Calculated properties

DFT-r2SCAN run on In₃SrBa₂ (Cmmm, No. 65) finished: universal anisotropy index = 1.6
DFT-r2SCAN run on TiEuLiO₄ (Pbcm, No. 57) finished: universal anisotropy index = 4.6
r²SCAN+rVV10 run on ZrKTe₂ (R3m, No. 160) finished: universal anisotropy index = 0.22
DFT-r2SCAN run on InFe₄Hf (F-43m, No. 216) finished: universal anisotropy index = 2.1
DFT-r2SCAN run on Nb5W4Mn (P4/mmm) finished: universal anisotropy index = 0.63
DFT-r2SCAN run on In₅IrSc₆ (Immm, No. 71) finished: universal anisotropy index = 2.8
DFT-r2SCAN run on ZrNiRuGa (F-43m) finished: universal anisotropy index = 1.9
DFT-r2SCAN run on MnWNb₂ (P4/mmm, No. 123) finished: universal anisotropy index = 0.61
DFT-r2SCAN run on MoCo2Ni (I4/mmm) finished: universal anisotropy index = 4.7
DFT-r2SCAN run on Zn₃NiHf₄ (P4/mmm, No. 123) finished: universal anisotropy index = 1.0
DFT-r2SCAN run on PtNi₃Zr₂Si₄ (P-4m2, No. 115) finished: universal anisotropy index = 0.20
r²SCAN+rVV10 run on Au₂La₃As₄ (C2/m, No. 12) finished: universal anisotropy index = 0.87